Compound & Space group & Case & Functional & Remark & Result \\
\hline
Pd6Sb2P & P-62m & (10-10) surface, 18.0 Å film & r²SCAN & - & E$_{vac}$ − E$_F$ 4.65 eV \\
Hf4ZrC2N3 & I4mm & (110) surface, 6.8 Å film & r²SCAN & - & E$_{vac}$ − E$_F$ 2.56 eV \\
FeCo$_5$Al$_4$ & P4/mmm & (110) slab, film 4.0 angstroms in thickness & PBEsol+DMFT & - & largest local d moment surviving at long times in the paramagnet 2.423 μ_B; maximum equal-time d-shell moment 2.684 μ_B \\
FrTl$_2$F$_7$ & Cmmm & neutral fluorine self-interstitial, cell size N$_{atoms}$ = 30 & HLE16 & - & total magnetization of the cell 0.998 μ_B; largest atomic spin magnetic moment 0.653 μ_B \\
Na$_2$MgSnSe$_4$ & I-4 & - & MS1 & - & CBM effective mass 0.33 m_e \\
Ti$_4$CrGa$_3$ & I4/mmm & (100) slab, film 8.5 angstroms in thickness & GGA-PBEsol & - & E$_{vac}$ − E$_F$ 4.49 eV \\
CdZn$_4$Se$_4$Te & Imm2 & - & GGA-PBEsol & - & calculated VBM–CBM gap 0.62 eV \\
TiNiAg & I4mm & Al substituting for Ni, 1 in 9 & r²SCAN & - & density of states within about 0.4 eV of the Fermi energy 0.539 states/eV per atom \\
Pb2SnS3 & Pmmn & (010) surface, 12.4 Å film & GGA-PBEsol & - & surface energy 0.35 J m⁻² \\
La4InCl5 & C2/m & neutral La vacancy (next to 4 Cl and 2 In), 30-atom cell, from the pure elements & r2SCAN+SOC & doubtful: it includes the strain energy of another functional's geometry & ΔE$_f$ 1.25 eV \\
Pb$_2$Hf$_5$ZrO$_{14}$ & Pm & - & GGA-PBEsol & - & E$_{form}$ -3.16 eV per atom \\
Li$_2$ZnSi & P6$_3$/mmc & (0001) slab, film 12.2 angstroms in thickness & HSE06 & doubtful: it includes the strain energy of another functional's geometry & surface energy 0.41 J m⁻² \\
hexagonal InGaO3 & P63/mmc & Ir substituting for Ga, 1 in 6 & r2SCAN+D3(BJ)-ATM & - & total magnetization of the cell 2 μ_B; largest atomic spin magnetic moment 1.062 μ_B \\
Re3P4 & P-1 & neutral Re vacancy (6-fold site), 35-atom cell & HSE06 & - & density of states within about 0.4 eV of the Fermi energy 0.251 states/eV per atom \\
AlB2-type VB2 & P6/mmm & (10-11) surface, 15.6 Å film & GGA-PBEsol & - & density of states within about 0.2 eV of the Fermi energy 0.371 states/eV per atom \\
CdZnIn$_4$O$_8$ & R3m & neutral zinc vacancy, cell size N$_{atoms}$ = 56 & r2SCAN+D4 & - & total magnetization of the cell 2 μ_B; largest atomic spin magnetic moment 0.141 μ_B \\
WMo$_3$S$_6$Te$_2$ & P3m1 & substitutional rhenium on the molybdenum site (site 1 of 3), site fraction 1/9 & rVV10 & - & energy of substitution 1.71 eV \\
Ag3Ga2AlSeS5 & P1 & - & r²SCAN & - & density 4.610 g cm⁻³; mean NN distance 2.351 Å; cell parameter a 5.785 Å; unit cell dimension b 5.788 Å; c-axis length 16.20 Å; mean interatomic distance between selenium and its 4 nearest neighbouring atoms 2.529 Å \\
MgTiN$_2$ & R-3m & (10-10) slab, film 3.5 angstroms in thickness & HSE06 & - & electron affinity 2.73 eV \\
Ni$_7$Zn & Fm-3m & substitutional platinum on the nickel site (next to 12 Ni), site fraction 1/28 & r²SCAN & - & cell parameter a 7.040 Å; average of the 12 shortest interatomic distances from the doping site 2.533 Å; per-atom volume change ΔV/V$_0$ 1.521 % \\
CaRuO$_4$ & I4$_1$/amd & substitutional iridium on the ruthenium site, site fraction 1/8 & SOGGA & - & calculated largest energy gap near the Fermi level 0.313 eV; calculated gap between the highest occupied and lowest unoccupied levels 0.313 eV \\
Cr2B & I4/mcm & - & HSE06 & - & density of states within about 0.2 eV of the Fermi energy 0.394 states/eV per atom \\
BaZnTiSe$_4$ & P4/nbm & - & HSEsol+SOC & - & calculated VBM–CBM gap 2.64 eV \\
La4BiP2Te & P2/m & - & HSE12s & - & cell volume per atom 31.1 Å^3/atom \\
V$_{15}$Co & Cmmm & neutral vanadium vacancy (site 4 of 7), in the cobalt-rich limit, using a cell of 32 atoms & SOGGA & doubtful: it includes the strain energy of another functional's geometry & ΔE$_f$ 3.18 eV \\
Ba$_2$HgAsSb & P2$_1$/m & (100) slab, film 15.3 angstroms in thickness & HSE06 & - & mean NN distance 2.891 Å; distance between the top and bottom atomic planes of the slab 13.45 Å; minimum interatomic distance 2.572 Å \\
Au$_3$NbTe$_4$ & P-43m & substitutional selenium on the tellurium site, site fraction 1/16 & r2SCAN+rVV10+SOC & - & calculated largest energy gap near the Fermi level 1.083 eV; calculated gap between the highest occupied and lowest unoccupied levels 1.083 eV \\
Hf$_2$CuSi$_4$ & Cmcm & (001) slab, film 3.6 angstroms in thickness & LDA & doubtful: it includes the strain energy of another functional's geometry & surface energy 2.13 J m⁻² \\
In2PSb & P3m1 & neutral In-on-P antisite (site 2 of 3), 36-atom cell, from the pure elements & AM05 & doubtful: it includes the strain energy of another functional's geometry & ΔE$_f$ 1.79 eV \\
ZrTi$_3$C$_2$Se$_2$ & P3m1 & - & LDA & doubtful: it includes the strain energy of another functional's geometry & E$_{form}$ -1.22 eV per atom \\
GaNbO$_4$ & P2/c & (001) slab, film 7.4 angstroms in thickness & r2SCAN+D3(BJ)-ATM & - & ionization potential (IP) 7.05 eV \\
Sn$_3$Si$_3$C$_4$Ge$_2$ & Cm & - & GGA-PBEsol & - & density of states within about 0.4 eV of the Fermi energy 0.185 states/eV per atom \\